Task: estimate the LAK on r2SCAN+rVV10 geometries result for 2H-stacked WSe2 (P63/mmc) in which fluorine substitutes for 1% of the selenium atoms (impurity density 3.2×10²⁰ cm⁻³) (bulk layered crystal, periodic array of neutral dopants, at the undoped r2SCAN+rVV10 lattice, site symmetry m, no spin-orbit coupling) (remark: not checked against measurements; another form is close in energy, and other methods may prefer it).
Answer: v_doped/v_undoped (conduction band velocity, supercell folding corrected, at the filling level for one electron per dopant) 0.86, conduction-band unfolding weight at the nominal Fermi energy for one electron per impurity 79 %, relative F weight in conduction-band states at the one-electron-per-dopant filling level 1.0 % and contribution of the replaced host atom to the conduction band before doping, at the Fermi level for one electron per dopant 0.4 %

Task: estimate the r²SCAN result for B-site-doped BAs (F-43m) with 5.7×10²⁰ Be atoms per cm³ (1.56% of that sublattice) (periodic array of neutral dopants, at the undoped r2SCAN lattice, no spin-orbit coupling) (remark: not checked against measurements).
Answer: Fermi velocity relative to that of the undoped band, corrected for supercell zone folding 0.98, fraction of spectral weight remaining in the unfolded band at the Fermi surface (FS) 94 %, Be-derived fraction of the band at the Fermi level EF 1.9 % and projected weight of the undoped band on the atom to be replaced, at the Fermi surface 0.7 %

Q: What does TASK on r2SCAN geometries give for cubic SrTiO3 (Pm-3m) with F on 1.23% of the O sites (6.2×10²⁰ cm⁻³) (periodic array of neutral dopants, at the undoped r2SCAN lattice, no spin-orbit coupling) (remark: not checked against measurements; forms that distort the whole host were lower)?
A: The Fermi velocity relative to that of the undoped band, corrected for supercell zone folding is 0.98, the fraction of spectral weight remaining in the unfolded band at the Fermi surface (FS) is 99 %, the F-derived fraction of the band at the Fermi level EF is 0.0 % and the projected weight of the undoped band on the atom to be replaced, at the Fermi surface is 0.0 %.

Q: What does r²SCAN give for GaSb (F-43m) with Al on 3.12% of the Ga sites (5.5×10²⁰ cm⁻³) (periodic array of neutral dopants, at the undoped r2SCAN+rVV10 lattice, no spin-orbit coupling) (remark: not checked against measurements)?
A: The v_doped/v_undoped (conduction band velocity, supercell folding corrected, at the filling level for one electron per dopant) is 0.99, the conduction-band unfolding weight at the nominal Fermi energy for one electron per impurity is 99 %, the relative Al weight in conduction-band states at the one-electron-per-dopant filling level is 0.6 % and the contribution of the replaced host atom to the conduction band before doping, at the Fermi level for one electron per dopant is 1.5 %.